crystal, case, functional, remark, result
"thermal ALD of NiAl on Al-terminated NiAl(100) from Ni(EtCp)2, then Al(N(CH3)2)3, then H2", "doses: 10 Pa for 2 s then 100 Pa for 10 s then 100 Pa for 10 s, with 5 s purges", a mean-field microkinetic model on r²SCAN+rVV10//rev-vdW-DF2 (worse than guessing on published processes), "this model missed its lab check; the model has no sink for the precursor's carbon, so any that stays limits growth; the cycles deposit an excess of the co-reactant's metal, with solid AlN favoured; the co-reactant alone keeps depositing its own metal", net Al deposition per ALD cycle at 300 °C 8.3 atoms/nm²; net Ni deposition per ALD cycle at 300 °C 0.059 atoms/nm²
"thermally activated (plasma-free) ALD of Ni₂Al₃ on Ni₂Al₃(101̄1) with Al termination, half-cycles in the order Ni(CH₂CHCH₂)₂, AlH(CH₃)₂", "doses: 10 Pa for 2 s then 100 Pa for 10 s, with 5 s purges", a mean-field microkinetic model on RPBE//rev-vdW-DF2 (worse than guessing on published processes), "this model missed its lab check; growth from the precursor alone may be false; the precursor already loosens a ligand as it lands; the model has no sink for the precursor's carbon, so any that stays limits growth; growth, off the film's composition, with solid C favoured; the co-reactant alone keeps depositing its own metal", net Al deposition per ALD cycle at 100 °C 3.0 atoms/nm²; net Ni deposition per ALD cycle at 100 °C 0.82 atoms/nm²
"thermal ALD of CuAl2 on Al/Cu-terminated θ-CuAl2(101) from Cu(dmap)2, then AlCl3, then H2", "doses: 10 Pa for 2 s then 100 Pa for 10 s then 100 Pa for 10 s, with 5 s purges, dmap: 1-dimethylamino-2-propoxide", a mean-field microkinetic model on RPBE//rev-vdW-DF2 (worse than guessing on published processes), "this model missed its lab check; the precursor already loosens a ligand as it lands; the model has no sink for the precursor's carbon, so any that stays limits growth; saturation is unsure, as dense layers rebuild the surface; no growth of CuAl2, with solid C favoured; that may be false, as this functional puts deposition too far uphill; not yet steady", net Al deposition per ALD cycle at 100 °C 0.00 atoms/nm²; net Cu deposition per ALD cycle at 100 °C 0.00 atoms/nm²